Computed values

## amorphous form of InGaZnO4, O atom (bonded to 3 In and 1 Zn; 3.52 Å from the defect) at interstitial H (charge -1; as H on metal; nearest metals In at 1.8 Å, In at 2.0 Å, Ga at 3.0 Å, Ga at 3.0 Å and In at 3.1 Å)
r2SCAN results
remark: such values missed their lab check; a learned potential made the glass; usually not the lowest form at this charge; includes a lasting rearrangement of the glass
¹⁷O quadrupolar coupling constant C_Q: 1.58 MHz
electric-field-gradient (EFG) asymmetry η: 0.57

## amorphous oxide of In and Zn in the atomic ratio 1:2, O atom (bonded to 1 In and 3 Zn; to 1 In and 2 Zn without the defect; 3.37 Å from the defect) at interstitial H (charge +1; as a hydroxyl; nearest metals Zn at 2.4 Å, Zn at 2.6 Å, Zn at 2.6 Å, In at 2.7 Å and Zn at 2.8 Å)
r2SCAN results
remark: such values missed their lab check; a learned potential made the glass
¹⁷O quadrupolar coupling constant C_Q: -2.26 MHz
electric-field-gradient (EFG) asymmetry η: 0.75

## a-InGaZnO (In:Ga:Zn = 2:1:1), O atom (bonded to 4 In at 2.07 to 2.39 Å), non-defective cell, melt-quench realization 2
LAK on r2SCAN geometries results
remark: such values missed their lab check; a learned potential made the glass
¹⁷O quadrupolar coupling constant C_Q: -4.05 MHz

## a-InGaZnO (In:Ga:Zn = 2:1:3), O atom (bonded to 2 Ga and 1 Zn; 3.49 Å from the defect) at interstitial H (charge +1; as a hydroxyl; nearest metals Zn at 2.3 Å, Zn at 2.4 Å, Ga at 2.5 Å, In at 2.9 Å and In at 2.9 Å)
r2SCAN results
remark: such values missed their lab check; a learned potential made the glass
¹⁷O quadrupolar coupling constant C_Q: 3.82 MHz
electric-field-gradient (EFG) asymmetry η: 0.69

## a-InGaZnO (In:Ga:Zn = 4:2:3), O atom (bonded to 2 In and 2 Zn; 2.76 Å from the defect) at interstitial H (charge -1; as H on metal; nearest metals In at 1.8 Å, Zn at 2.3 Å, In at 2.8 Å, Zn at 3.0 Å and Zn at 3.1 Å)
HSE06 on r2SCAN geometries results
remark: such values missed their lab check; a learned potential made the glass; usually not the lowest form at this charge
¹⁷O quadrupolar coupling constant C_Q: 2.63 MHz

## amorphous oxide of In and Ga in the atomic ratio 2:1, O atom (bonded to 2 In and 2 Ga; 2.58 Å from the defect) at an O vacancy holding two H (charge +2; as one H on metal and a hydroxyl; the missing O was bonded to 3 In and 1 Ga; nearest metals In at 2.1 Å, Ga at 2.1 Å, In at 2.4 Å, In at 2.6 Å and In at 3.3 Å)
LAK on r2SCAN geometries results
remark: such values missed their lab check; a learned potential made the glass
¹⁷O quadrupolar coupling constant C_Q: -3.17 MHz

## a-InGaZnO (In:Ga:Zn = 10:1:1), O atom (bonded to 3 In and 1 Zn at 1.97 to 2.20 Å), non-defective cell, melt-quench realization 2
r2SCAN results
remark: such values missed their lab check; a learned potential made the glass
¹⁷O quadrupolar coupling constant C_Q: 1.44 MHz
electric-field-gradient (EFG) asymmetry η: 0.64

## a-InGaZnO (In:Ga:Zn = 1:3:6), O atom (bonded to 4 Zn; 2.83 Å from the defect) at an O vacancy holding two H (charge 0; as two H on metals; the missing O was bonded to 1 In, 1 Ga and 2 Zn; nearest metals Ga at 1.8 Å, Zn at 1.8 Å, Zn at 2.5 Å, In at 2.9 Å and Zn at 3.5 Å)
LAK on r2SCAN geometries results
remark: such values missed their lab check; a learned potential made the glass; includes a lasting rearrangement of the glass
¹⁷O quadrupolar coupling constant C_Q: 1.71 MHz

## amorphous In-Ga oxide (In:Ga = 3:1), O atom (bonded to 2 In and 1 Ga; 3.68 Å from the defect) at interstitial H (charge -1; as a hydroxyl; nearest metals In at 2.6 Å, In at 2.6 Å, In at 2.6 Å, In at 2.8 Å and In at 3.1 Å)
HSE06 on r2SCAN geometries results
remark: such values missed their lab check; a learned potential made the glass; it may ionize in a larger cell; metals trap two of the electrons, and in HSE06 such forms are almost never as stable as charge +1; includes a lasting rearrangement of the glass
¹⁷O quadrupolar coupling constant C_Q: 5.04 MHz

## a-InGaZnO (In:Ga:Zn = 1:1:2), O atom (bonded to 4 Zn at 1.94 to 2.01 Å), non-defective cell, melt-quench realization 3
r2SCAN results
remark: such values missed their lab check; a learned potential made the glass; the sign means little, as η is near 1
¹⁷O quadrupolar coupling constant C_Q: -1.75 MHz
electric-field-gradient (EFG) asymmetry η: 0.96

## a-InGaZnO (In:Ga:Zn = 2:3:1), O atom (bonded to 1 In and 2 Ga; 2.64 Å from the defect) at an O vacancy holding one H (charge -1; as H on metal; the missing O was bonded to 2 In and 1 Ga; nearest metals Ga at 1.8 Å, In at 2.2 Å, In at 2.2 Å, Ga at 3.4 Å and In at 3.5 Å)
HSE06 on r2SCAN geometries results
remark: such values missed their lab check; a learned potential made the glass; it may ionize in a larger cell; metals trap two of the electrons, and in HSE06 such forms are almost never as stable as charge +1; includes a lasting rearrangement of the glass
¹⁷O quadrupolar coupling constant C_Q: 5.53 MHz

## a-InGaZnO (In:Ga:Zn = 1:1:4), O atom (bonded to 1 Ga and 2 Zn; 3.66 Å from the defect) at an O vacancy (charge +2; the missing O was bonded to 1 In and 3 Zn; nearest metals Zn at 1.9 Å, Zn at 2.1 Å, In at 2.2 Å, Zn at 2.5 Å and Zn at 3.6 Å)
r2SCAN results
remark: such values missed their lab check; a learned potential made the glass; the sign means little, as η is near 1
¹⁷O quadrupolar coupling constant C_Q: 4.83 MHz
electric-field-gradient (EFG) asymmetry η: 0.93

## a-InGaZnO (In:Ga:Zn = 1:3:2), O atom (bonded to 1 In, 1 Ga and 1 Zn; 3.05 Å from the defect) at interstitial H (charge +1; as a hydroxyl; nearest metals Zn at 2.5 Å, In at 2.5 Å, Ga at 2.5 Å, Zn at 2.6 Å and In at 2.7 Å)
HSE06 on r2SCAN geometries results
remark: such values missed their lab check; a learned potential made the glass
¹⁷O quadrupolar coupling constant C_Q: 5.80 MHz

## amorphous oxide of In and Ga in the atomic ratio 1:1, O atom (bonded to 3 In and 1 Ga; 3.21 Å from the defect) at interstitial H (charge -1; as a hydroxyl; nearest metals Ga at 2.5 Å, In at 2.7 Å, Ga at 2.8 Å, In at 3.1 Å and Ga at 3.3 Å)
HSE06 on r2SCAN geometries results
remark: such values missed their lab check; a learned potential made the glass; it may ionize in a larger cell; metals trap two of the electrons, and in HSE06 such forms are almost never as stable as charge +1; includes a lasting rearrangement of the glass; the sign means little, as η is near 1
¹⁷O quadrupolar coupling constant C_Q: 2.01 MHz

## amorphous In-Zn oxide (In:Zn = 2:1), O atom (bonded to 3 In and 1 Zn; 3.05 Å from the defect) at an O vacancy holding one H (charge -1; as H on metal; the missing O was bonded to 3 In and 1 Zn; nearest metals Zn at 1.8 Å, In at 1.8 Å, In at 2.2 Å, Zn at 2.9 Å and In at 3.2 Å)
r2SCAN results
remark: such values missed their lab check; a learned potential made the glass; it may ionize in a larger cell; metals trap two of the electrons, and in HSE06 such forms are almost never as stable as charge +1; the sign means little, as η is near 1
¹⁷O quadrupolar coupling constant C_Q: 2.00 MHz
electric-field-gradient (EFG) asymmetry η: 0.92

## amorphous oxide of In and Zn in the atomic ratio 1:5, O atom (bonded to 2 In and 2 Zn at 2.08 to 2.21 Å), non-defective cell, melt-quench realization 1
HSE06 on r2SCAN geometries results
remark: such values missed their lab check; a learned potential made the glass
¹⁷O quadrupolar coupling constant C_Q: 3.55 MHz